| Formula | Space group | System | Theory | Remark | Result |
|---|---|---|---|---|---|
| F in place of one Si atom in the top plane of the Ru/Si-terminated CsCl-type RuSi(110) surface | - | F relaxes off the site | RPBE on rescaled rev-vdW-DF2 geometries | the same calculation in rev-vdW-DF2 missed its lab check on pure metals | substitution energy (F taken from gaseous HF minus ½ H2, Si returned to solid Si) 1.38 eV; segregation energy (from the like site 4.2 Å deep, negative if this site is favored) -2.67 eV |
| orthorhombic NiSi | Pnma | freestanding 1.84-nm-thick (010)-oriented thin film, 11 atomic layers, with 3.5 H atoms/nm² adsorbed in an ordered layer on the top face | RPBE on rescaled r2SCAN geometries | not checked against measurements | adsorption energy per H atom (against ½ H2, negative if bound, without zero-point energy) -0.37 eV |
| monoclinic Ga2O3 | - | platinum-for-gallium substitution (Pt_{Ga}), in its lowest form at each charge | DD-r2SCAN | not checked against measurements | lowest principal value of the elastic dipole (positive if it expands the crystal) (charge +1, Fermi level at the valence band top) 2.0 eV; middle principal value of the elastic dipole (positive if it expands the crystal) (charge +1, Fermi level at the valence band top) 4.2 eV; highest principal value of the elastic dipole (positive if it expands the crystal) (charge +1, Fermi level at the valence band top) 4.5 eV |
| am-InGaZnO4 | - | In atom (bonded to 6 O at 2.06 to 2.54 Å), defect-free, quenched sample 2 | HSE06 on r2SCAN geometries | such values missed their lab check, which had only other elements; a learned potential made the glass | quadrupole coupling C_Q of ¹¹⁵In -311 MHz |
| corundum (Al2O3) | - | vacancy–nitrogen complex (V_{Al}–N_{O}), charge -1, spin 1/2, about C1 symmetry, nucleus: O with 3 Al at 1.76 to 1.83 Å, 2.76 Å from the atom with the most spin | HSE06 hybrid DFT | - | isotropic ¹⁷O hyperfine coupling a -2.83 MHz; axial ¹⁷O hyperfine coupling b (A∥ = a + 2b) -2.06 MHz; quadrupole coupling eQVzz/h of ¹⁷O 3.09 MHz; field-gradient asymmetry η 0.64; net spin on the atom (in its Voronoi cell) 0.011 electrons; net p spin on the atom (in its PAW sphere) 0.009 electrons |
| P42/nmc tetragonal Hf0.75Zr0.25O2, Sr on 3.12% of cation sites, compensating O vacancies on 1.56% of O sites | - | stress-free, one quasi-random Hf23Zr8SrO63 cell | r2SCAN meta-GGA | not checked against measurements; the tetragonal cell is distorted, and is tetragonal only on average | shortest edge of the pseudocubic cell 5.110 Å; middle edge of the pseudocubic cell 5.116 Å; longest edge of the pseudocubic cell 5.147 Å |
| diamond cubic Si | Fd-3m | Pt on Si's site next to interstitial H, charge 0, spin 1/2, about Cs symmetry | DD-PBE0 on HSE06 geometries | - | net spin on all the H atoms 0.01 electrons; net spin on all the Pt atoms 0.18 electrons; net spin on all the Si atoms 0.80 electrons |
| single adsorbed Ru atom at a B step on Ru(0001) with a triangular microfacet and an ordered Sn in every third edge site | - | - | r2SCAN+rVV10 | the program warned about an electronic state; functionals disagree on its spin; the slab's magnetism may be an artefact; the added element's arrangement is assumed | energy at the step's foot relative to the terrace -0.599 eV |
| tausonite (SrTiO3) | - | chromium-for-strontium substitution (Cr_{Sr}) | DD-RSH-CAM | less sure for a partly filled d or f shell; this method missed its lab check | transition level above valence band (+3/+1) 0.91 eV; transition level below conduction band (+3/+1) 3.35 eV; transition level above valence band (+1/0) 3.28 eV; transition level below conduction band (+1/0) 0.99 eV |
| monoclinic HfO2 | P21/c | vacancy–fluorine complex (V_{O}–F_{O}), charge -2, spin 1/2, on the O site with 4 Hf at a mean 2.20 Å and the O site with 3 Hf at a mean 2.08 Å, about C1 symmetry, nucleus: O with 3 Hf at 2.02 to 2.11 Å, 3.63 Å from the atom with the most spin | r2SCAN on HSE06 geometries | - | quadrupole coupling eQVzz/h of ¹⁷O 0.85 MHz; net spin on the atom (in its Voronoi cell) 0.040 electrons |
| gas-phase dissociation Sn(CH2tBu)Cl3⁻ → SnCl3⁻ + CH2tBu | - | - | ωB97M-V//ωB97X-D3(BJ) | not checked against measurements | dissociation energy at 0 K 0.54 eV |
| L12 Al3Sc | Pm-3m | yttrium-for-aluminum substitution (Y_{Al}) | DFT (PBEsol) | not checked against measurements | lowest principal value of the elastic dipole (positive if it expands the crystal) 10.6 eV; middle principal value of the elastic dipole (positive if it expands the crystal) 11.1 eV; highest principal value of the elastic dipole (positive if it expands the crystal) 11.1 eV |
| formation of CH3SiH2Si(CH3)2CH3 from Si(CH3)4 and SiH2 via gas-phase insertion | - | - | PW6B95-D3(BJ)//ωB97X-D3(BJ) | - | reaction enthalpy at 298 K -221.4 kJ/mol |
| the aqueous cleavage of the Si-N bond of Si(OH)2-NH in the ring Si(OH)2NH(SiH2NH)2 (a cluster model of silicon nitride) by water (helped by H3PO4) | - | 3 further explicit waters, etchant at 1 mol/L, associative path | r2SCAN-D4/SMD//B3LYP-D4 | this method missed its lab check | Gibbs energy of the fourth transition state relative to the separated reactants (Si-N breaks, 25 °C) 28.6 kJ/mol; Gibbs energy of the product complex relative to the separated reactants (25 °C) -36.3 kJ/mol |
| gaseous HfCpF2⁻ | - | singlet, anion of: (cyclopentadienyl)difluorohafnium | PBE0-D3(BJ)//ωB97X-D3(BJ) | - | electronic energy of the triplet relative to the singlet 0.43 eV |
| zincite (ZnO) | - | bismuth-for-zinc substitution (Bi_{Zn}), charge +3, atom: Zn with 3 O at 1.90 to 1.91 Å, 5.3 Å from the defect | r2SCAN ΔSCF | such values missed their lab check, which had only other elements | core-level Zn 2p binding-energy shift (relative to the perfect crystal) 1.65 eV; initial-state part of the Zn 2p shift (relative to the perfect crystal) 1.82 eV; final-state (screening) part of the Zn 2p shift (relative to the perfect crystal) -0.17 eV |
| interstitial O in amorphous In-Ga-Zn oxide (In:Ga:Zn = 2:3:1) | - | charge 0, as a peroxide ion, with O bonded to Ga at 1.91 Å, In at 2.13 Å, and O bonded to Zn at 2.05 Å, In at 2.25 Å, In at 2.62 Å | r2SCAN meta-GGA | a learned potential made the glass | O-O bond length 1.532 Å; highest harmonic wavenumber of the defect's atoms, with the host held 812 cm-1; mean Bader charge of that O -0.72 e |
| amorphous indium gallium zinc oxide with an atomic ratio of In:Ga:Zn = 4:1:1 | - | O atom (bonded to 3 In and 1 Zn; to 3 In without the defect; 2.84 Å from the defect) at an O vacancy holding one H (charge -1; as H on metal; the missing O was bonded to 3 In and 1 Ga; nearest metals In at 1.6 Å, In at 1.7 Å, In at 2.5 Å, In at 3.3 Å and In at 3.4 Å) | r2SCAN meta-GGA | such values missed their lab check; a learned potential made the glass; it may ionize in a larger cell; metals trap two of the electrons, and in HSE06 such forms are almost never as stable as charge +1 | quadrupole coupling C_Q of ¹⁷O -1.96 MHz; field-gradient asymmetry η 0.49 |
| gas-phase conversion of NbF5 to Nb(NH2NH)F4 via protonolysis by N2H4 with release of HF | - | - | PW6B95-D3(BJ)//ωB97X-D3(BJ) | the same calculation in ωB97M-V missed its lab check on transition metals' reaction enthalpies | reaction enthalpy at 298 K 10.9 kJ/mol |
| dried amorphous SiO2, with strained, exposed Si and 1.4 free OH per nm² | - | surface O atom (bonded to H and Si; donating an H bond to O; 0.8 Å below the adsorbate-free surface's top heavy atom) beside reacted tBuCOOH (split into C5H9O2 (on Si) and H (on O)), coverage 0.69 per nm² | r2SCAN ΔSCF on r2SCAN+rVV10 geometries | its lab check passed, but had no case like this; one small patch, and a learned potential made the glass; the surface is metastable, as it has a lower form; other products may be lower | core-level O 1s binding energy (from the vacuum level of the adsorbate-free surface, calibrated to one measured line) 538.00 eV; core-level O 1s binding-energy shift (relative to the substrate's own line) -0.17 eV; initial-state part of the O 1s shift (relative to the substrate's own line) -0.58 eV; final-state (screening) part of the O 1s shift (relative to the substrate's own line) 0.41 eV |
| 4H-SiC | P63mc | Na on Si's site, 4H polytype, quasi-cubic (k) Si site, charge -3, no free-carrier scattering, 1e20 defects/cm³, averaged over directions | r2SCAN + T-matrix and Boltzmann transport | this method missed its lab check on dopants that give free carriers; the defect's scattering is probably a little low | lattice thermal conductivity at 200 K 403 W/(m K); lattice thermal conductivity at 400 K 159 W/(m K); lattice thermal conductivity at 600 K 104 W/(m K) |
| additional indium atom in the amorphous Si4O5N2 matrix | - | charge +2, Fermi level at mid-gap, mean over cells' lowest sites | PBEsol on r2SCAN geometries | not checked against measurements; a learned potential made the glass | solution energy (against bulk In) 3.00 eV; solution energy (against a free In atom) 0.28 eV |
| Si2N2O in non-crystalline form | - | reaction Si-N + NH3 → Si-NH2 + H-N of one molecule with one Si-N bond, at one 1.69 Å bond picked as typical, with the attacked Si bonded to 1 O and 3 N, and the leaving N to 3 Si at angles of 90° and 156° to the bond | r2SCAN on r2SCAN+rVV10 geometries | the same calculation in r2SCAN+rVV10 missed its lab check on reaction energies; a learned potential made the glass; other bonds change too; the attacked bond doesn't fully break | reaction energy (from the free gas and the empty glass, negative if favourable) 1.89 eV |
| Mo(100) with one Mo atom 3.0 Å below the surface replaced by Ti | - | - | BEEF-vdW on rescaled rev-vdW-DF2 geometries | the same calculation in rev-vdW-DF2 missed its lab check on pure metals | substitution energy (Ti taken from solid Ti, Mo returned to solid Mo) -0.86 eV; segregation energy (from the like site 4.6 Å deep, negative if this site is favored) -0.33 eV |
| transition structure for formation of WHF5 and BH2F via gas-phase ligand exchange of WF6 with BH3 | - | singlet path, step 2 of 2 | ωB97X-V | - | W-F distance (bond that the reaction breaks) 2.62 Å; W-F Mayer bond order (bond that the reaction breaks) 0.11; B-H distance (bond that the reaction breaks) 2.01 Å; B-H Mayer bond order (bond that the reaction breaks) 0.09; W-H distance (bond that the reaction forms) 1.72 Å; W-H Mayer bond order (bond that the reaction forms) 0.84 |
| atom of sulfur in place of silicon at the coincidence boundary between the Si-terminated (111) face of CoSi2 and (0001)-oriented β-Si3N4 | - | substituting on the most open Si site, one solute atom per 0.49 nm², matched at 4:1 surface cells, rotated by 0°, Si3N4 strained by -1.2% and -1.2% | r2SCAN meta-GGA | not checked against measurements; an idealized interface, with no sites tried inside the Si3N4 | segregation energy from a substitutional site in bulk CoSi2 (negative if bound) -0.06 eV |
| H interstitial in an amorphous Ga-Zn mixed oxide (Ga:Zn = 1:5 by moles of metal) | - | charge +1, as a hydroxyl whose O is bonded to Zn at 2.01 Å, Zn at 2.09 Å, Zn at 2.18 Å, with the next O 2.57 Å from H | r2SCAN meta-GGA | a learned potential made the glass; this method's wavenumbers just missed their lab check | harmonic O-H stretch wavenumber 3688 cm-1; O-H bond length 0.969 Å; Bader charge of H 0.59 e |
| hexagonal MoP | P-6m2 | freestanding 4.93-nm-thick (0001)-oriented thin film, 31 atomic layers, both faces Mo-terminated | r2SCAN meta-GGA | this method missed its lab check on elements' work functions | work function 4.13 eV |
| anatase TiO2 with 3 Ga_Ti + 1 Ga_i per 16 f.u. | - | lowest arrangement found, stress-free | HSE06 on r2SCAN+rVV10 geometries | the same calculation in r2SCAN+rVV10 missed its lab check; the rutile cell can't hold a distortion that may lower it; these methods wrongly put other TiO2 phases below rutile | energy relative to the rutile phase -30.0 meV per formula unit |
| polar Pca2₁ ZrO2 containing Mg on 3.12% of cation sites together with compensating O-site vacancies on 1.56% of O sites | - | (111) film at 0% biaxial strain, one quasi-random Zr31MgO63 cell, uniform polarization reversal with the polar and spacer layers swapping roles | r2SCAN+rVV10 | this method missed its lab check; real films switch at far lower fields | intrinsic coercive field from the path's steepest slope (forward) 8.9 MV/cm; intrinsic coercive field from the path's steepest slope (backward) 7.0 MV/cm |
| C2H4* → CH2CH* + H* on the Si-terminated tetragonal WSi2(112) surface | - | - | RPBE//rev-vdW-DF2 | not checked against measurements | reaction energy (each species adsorbed separately) 0.17 eV |
| gaseous [(CuCl)2]⁻ | - | doublet, rearranged, anion of: copper monochloride dimer | ωB97X-D3(BJ) | - | harmonic wavenumber (mode 1 of 6 in ascending order) 62 cm-1; harmonic wavenumber (mode 2 of 6 in ascending order) 100 cm-1; harmonic wavenumber (mode 3 of 6 in ascending order) 104 cm-1; harmonic wavenumber (mode 4 of 6 in ascending order) 202 cm-1; harmonic wavenumber (mode 5 of 6 in ascending order) 275 cm-1; harmonic wavenumber (mode 6 of 6 in ascending order) 387 cm-1 |